When Pt-site Na in half-Heusler TiPtGe (1 in 8) is calculated with DFT-PBEsol, the substitution energy is 6.4 eV.

We ran r2SCAN+D3(BJ)-ATM on Zn-site Ga in monoclinic La₆Ru₂Zn (C2/m, no. 12) (1 in 4) (remark: doubtful: it includes the strain energy of another functional's geometry) and found that its substitution energy is -0.6 eV.

When Te-site I in tetragonal Ag₃SiTe₄ (I4̄2m, no. 121) (1 in 16) is calculated with PET-OMat-S (machine-learned potential), the substitution energy is -0.3 eV.

We ran optB88-vdW on Se-site Cl (site 2 of 5) in triclinic Cd₅ZnSe₅Te (P1, no. 1) (1 in 10) (remark: doubtful: it includes the strain energy of another functional's geometry) and found that its substitution energy is 0.2 eV.

When Al-site Mn (next to 1 C and 3 N) in rhombohedral Al₆C₃N₂ (R3̄m, no. 166) (1 in 24) is calculated with DFT-PBEsol, the substitution energy is 2.6 eV.

We ran hybrid DFT (HSE06) on Al-site Ru in rhombohedral Al₆Ge₅ (R3̄c, no. 167) (1 in 24) (remark: doubtful: it includes the strain energy of another functional's geometry) and found that its substitution energy is 1.2 eV.

When C substituting for N in In3Ga3N2As4 (Cm) (1 in 6) is calculated with DFT (LDA) (remark: doubtful: it includes the strain energy of another functional's geometry), the substitution energy is 2.6 eV.

We ran r2SCAN+SOC on Mg-site Ga in tetragonal MgIn₂SnAs₄ (I4̄2m, no. 121) (1 in 4) (remark: doubtful: it includes the strain energy of another functional's geometry) and found that its substitution energy is 1.3 eV.

We ran r2SCAN+SOC on Hf-site Ag in tetragonal dihafnium silicide (I4/mcm, no. 140) (1 in 16) (remark: doubtful: it includes the strain energy of another functional's geometry) and found that its substitution energy is 2.7 eV.

We ran DFT-PBEsol on Mn-site vanadium in tetragonal MnCoPd₃Ni₃ (P4mm, no. 99) (1 in 4) and found that its substitution energy is -0.5 eV.

We ran DFT (r2SCAN) on Ni-site Zn in orthorhombic YNiIn₂ (Cmcm, no. 63) (1 in 8) and found that its substitution energy is 0.3 eV.

We ran DFT (r2SCAN) on C-site Ge in tetragonal ytterbium nickel borocarbide (I4/mmm, no. 139) (1 in 5) and found that its substitution energy is 2.6 eV.

When Ga-site Cu in rhombohedral gallium(II) sulfide (R3̄m, no. 166) (1 in 14) is calculated with PET-OMat-S+D3(BJ) (machine-learned potential), the substitution energy is 1.8 eV.

When C-site Ge (site 1 of 2) in shortite Na₂Ca₂C₃O₉ (1 in 6) is calculated with hybrid DFT (HSE06) (remark: doubtful), the substitution energy is 1.8 eV.

We ran BLYP on Te substituting for In in rock-salt InP (Fm-3m) (1 in 27) (remark: doubtful: it includes the strain energy of another functional's geometry) and found that its substitution energy is 0.7 eV.

We ran DFT (r2SCAN) on Ru-site Mo (8-fold site) in tetragonal V₄Ru₃Co (P4/mmm, no. 123) (1 in 12) and found that its substitution energy is -0.1 eV.

We ran DFT-PBEsol on Sc-site Hf in tetragonal ScZrTe (P4/nmm, no. 129) (1 in 8) and found that its substitution energy is 1.0 eV.

When Ag-site Ni in tetragonal MnAu₂Ag (I4̄m2, no. 119) (1 in 9) is calculated with DFT (r2SCAN), the substitution energy is 0.1 eV.

We ran PET-OMAD-S (machine-learned potential) on Ag-site Pd (13-fold site) in tetragonal Ag₂Cu (P4/nmm, no. 129) (1 in 16) and found that its substitution energy is -0.4 eV.

When Te-site Bi (site 3 of 3) in rhombohedral ordered Cd₀.₂₅Zn₀.₇₅Se₀.₂₅Te₀.₇₅ (R3m, no. 160) (1 in 12) is calculated with DFT-PBEsol, the substitution energy is 1.8 eV.

We ran DFT-PBEsol on S substituting for N in Zr2TiMo3N6 (P312) (1 in 18) and found that its substitution energy is 1.4 eV.

When Ni-site Al in tetragonal TiNiAg (I4mm, no. 107) (1 in 9) is calculated with DFT (r2SCAN), the substitution energy is 0.4 eV.

We ran PET-OMat-S (machine-learned potential) on Fe-site Cu (16-fold site) in cubic HfFe₅ (F4̄3m, no. 216) (1 in 20) and found that its substitution energy is 0.2 eV.

When Sb substituting for Si in Ta4SiSe8 (F-43m) (1 in 4) is calculated with r2SCAN+SOC (remark: doubtful: it includes the strain energy of another functional's geometry), the substitution energy is 0.0 eV.